| Formula | Space group | Case | Theory | Remark | Result | lab value |
|---|---|---|---|---|---|---|
| Te2MoO9 | P4/mmm, No. 123 | - | PET-OMat-S (machine-learned potential) | - | G_H 128.6 GPa; VRH-averaged elastic modulus E 303.3 GPa; elastic tensor component C11 488.6 GPa; elastic tensor component C12 -3.24 GPa; elastic tensor component C13 -7.82 GPa; elastic tensor component C33 480.8 GPa | - |
| InGaAlAs3 | P3m1 | - | PET-MAD-S 1.6 (machine-learned potential) | - | G_H 34.28 GPa; VRH-averaged elastic modulus E 86.86 GPa; elastic tensor component C11 110.3 GPa; elastic tensor component C12 43.08 GPa; elastic tensor component C13 29.04 GPa; elastic tensor component C33 136.3 GPa | - |
| AgCuAl6 | P4/mmm, No. 123 | - | EAM (force field) | - | G_H 35.05 GPa; VRH-averaged elastic modulus E 94.49 GPa; elastic tensor component C11 151.9 GPa; elastic tensor component C12 69.91 GPa; elastic tensor component C13 86.94 GPa; elastic tensor component C33 140.8 GPa | - |
| SrH2 | P4_2/mnm, No. 136 | - | PET-MAD-S 1.6 (machine-learned potential) | - | G_H 13.84 GPa; VRH-averaged elastic modulus E 35.72 GPa; elastic tensor component C11 30.95 GPa; elastic tensor component C12 27.13 GPa; elastic tensor component C13 17.44 GPa; elastic tensor component C33 80.33 GPa | - |
| Ti2PtNiSi4 | Pm, No. 6 | - | PET-OMat-S (machine-learned potential) | - | G_H 49.13 GPa; VRH-averaged elastic modulus E 131.5 GPa; isotropic Poisson ratio (VRH) 0.339; polycrystalline P-wave velocity 5.527 km/s; transverse sound velocity v_t of the polycrystalline aggregate 2.731 km/s; elastic Debye temperature θ_D 373.8 K | - |
| LiGa2 | P6/mmm | - | SevenNet-0 (machine-learned potential) | - | G_H 9.50 GPa; VRH-averaged elastic modulus E 26.46 GPa; elastic tensor component C11 64.83 GPa; elastic tensor component C12 45.86 GPa; elastic tensor component C13 28.04 GPa; elastic tensor component C33 47.92 GPa | - |
| EuCaTi2O6 | P4/mmm, No. 123 | - | MACE-MPA-0 (machine-learned potential) | - | G_H 102.4 GPa; VRH-averaged elastic modulus E 258.2 GPa; elastic tensor component C11 329.1 GPa; elastic tensor component C12 106.6 GPa; elastic tensor component C13 106.1 GPa; elastic tensor component C33 325.3 GPa | - |
| Mg4Zn3O7 | R-3m, No. 166 | - | rigid-ion Morse (force field) | - | G_H 105.7 GPa; VRH-averaged elastic modulus E 264.6 GPa; elastic tensor component C11 321.4 GPa; elastic tensor component C12 108.1 GPa; elastic tensor component C13 102.0 GPa; elastic tensor component C33 327.8 GPa | - |
| Zn2BiNbN4 | Pm, No. 6 | - | PET-OMAD-S (machine-learned potential) | - | G_H 53.96 GPa; VRH-averaged elastic modulus E 142.3 GPa; isotropic Poisson ratio (VRH) 0.319; polycrystalline P-wave velocity 5.115 km/s; transverse sound velocity v_t of the polycrystalline aggregate 2.637 km/s; elastic Debye temperature θ_D 373.2 K | - |
| Cs3Cl2Br | Immm, No. 71 | - | PET-MAD-S 1.6 (machine-learned potential) | - | G_H 6.13 GPa; VRH-averaged elastic modulus E 15.91 GPa; isotropic Poisson ratio (VRH) 0.299; polycrystalline P-wave velocity 2.504 km/s; transverse sound velocity v_t of the polycrystalline aggregate 1.341 km/s; elastic Debye temperature θ_D 125.7 K | - |
| ZrNbCSi | R3m, No. 160 | - | SevenNet-l3i5 (machine-learned potential) | - | G_H 81.84 GPa; VRH-averaged elastic modulus E 211.4 GPa; elastic tensor component C11 285.3 GPa; elastic tensor component C12 102.7 GPa; elastic tensor component C13 121.7 GPa; elastic tensor component C33 261.6 GPa | - |
| L12 TiZn3 | Pm-3m, No. 221 | - | MACE-MPA-0 (machine-learned potential) | - | G_H 62.52 GPa; VRH-averaged elastic modulus E 159.3 GPa; elastic tensor component C11 167.4 GPa; elastic tensor component C12 92.55 GPa; elastic tensor component C44 88.12 GPa; isotropic Poisson ratio (VRH) 0.274 | - |
| CuW2O6 | Fm-3m | - | PET-OMAD-S (machine-learned potential) | - | G_H 92.20 GPa; VRH-averaged elastic modulus E 244.8 GPa; elastic tensor component C11 545.4 GPa; elastic tensor component C12 81.47 GPa; elastic tensor component C44 44.07 GPa; isotropic Poisson ratio (VRH) 0.327 | - |
| CsZrCl3 | P63/mmc | - | PET-OMat-S (machine-learned potential) | - | G_H 7.12 GPa; VRH-averaged elastic modulus E 18.54 GPa; elastic tensor component C11 17.57 GPa; elastic tensor component C12 9.61 GPa; elastic tensor component C13 11.51 GPa; elastic tensor component C33 59.09 GPa | - |
| CaSrTi2O6 | Pmm2, No. 25 | - | PBE | - | G_H 58.75 GPa; VRH-averaged elastic modulus E 147.4 GPa; isotropic Poisson ratio (VRH) 0.254; polycrystalline P-wave velocity 6.422 km/s; transverse sound velocity v_t of the polycrystalline aggregate 3.686 km/s | - |
| GaSb | F-43m, No. 216 | on the lattice of InSb | LAK | doubtful | G_H 25.19 GPa; VRH-averaged elastic modulus E 54.06 GPa; elastic tensor component C11 48.41 GPa; elastic tensor component C12 7.46 GPa; elastic tensor component C44 28.93 GPa; isotropic Poisson ratio (VRH) 0.073 | unstrained GaSb (phase not stated): shear modulus = 34.2 GPa (isotropic average); unstrained GaSb (sphalerite, F-43m): Poisson's ratio = 0.3; unstrained GaSb (zincblende, F-43m): Young's modulus = 88 GPa (isotropic polycrystal average) |
| ScInSi2O7 | C2 | - | SevenNet-0 (machine-learned potential) | - | G_H 60.96 GPa; VRH-averaged elastic modulus E 161.1 GPa | - |
| GdGaGe | P-6m2 | - | MACE-MPA-0 (machine-learned potential) | - | G_H 45.69 GPa; VRH-averaged elastic modulus E 114.3 GPa; elastic tensor component C11 124.0 GPa; elastic tensor component C12 56.84 GPa; elastic tensor component C13 48.80 GPa; elastic tensor component C33 130.5 GPa | - |
| CdHgS2 | Pmn2_1, No. 31 | on the lattice of CdHgSe2 | PET-MAD-S 1.6 (machine-learned potential) | - | G_H 18.24 GPa; VRH-averaged elastic modulus E 45.20 GPa; isotropic Poisson ratio (VRH) 0.239; polycrystalline P-wave velocity 3.157 km/s; transverse sound velocity v_t of the polycrystalline aggregate 1.849 km/s; elastic Debye temperature θ_D 197.9 K | - |
| Zr5C3Si2 | R-3m, No. 166 | - | PET-OMat-S (machine-learned potential) | - | G_H 94.51 GPa; VRH-averaged elastic modulus E 235.3 GPa; elastic tensor component C11 266.9 GPa; elastic tensor component C12 89.94 GPa; elastic tensor component C13 100.3 GPa; elastic tensor component C33 270.8 GPa | - |
| Ga2AlAs3 | Cm, No. 8 | - | PET-OMat-S (machine-learned potential) | - | G_H 39.33 GPa; VRH-averaged elastic modulus E 97.37 GPa; highest Γ-point phonon frequency of the simulation cell 343.6 cm^-1; relative energy vs. Imm2 ordering -0.279 meV atom⁻¹ | - |
| W4SeTe7 | P3m1, No. 156 | - | rVV10 | - | G_H 29.44 GPa; VRH-averaged elastic modulus E 71.59 GPa; elastic tensor component C11 127.5 GPa; elastic tensor component C12 26.68 GPa; elastic tensor component C13 14.17 GPa | - |
| Pb2GeSn | P3m1, No. 156 | - | PET-MAD-S 1.6 (machine-learned potential) | - | G_H 15.87 GPa; VRH-averaged elastic modulus E 42.02 GPa; elastic tensor component C11 63.02 GPa; elastic tensor component C12 30.95 GPa; elastic tensor component C13 25.21 GPa; elastic tensor component C33 69.70 GPa | - |
| ScInGa2O6 | R3 | - | SevenNet-l3i5 (machine-learned potential) | - | G_H 71.92 GPa; VRH-averaged elastic modulus E 190.2 GPa; elastic tensor component C11 302.7 GPa; elastic tensor component C12 150.8 GPa; elastic tensor component C13 114.9 GPa; elastic tensor component C33 253.6 GPa | - |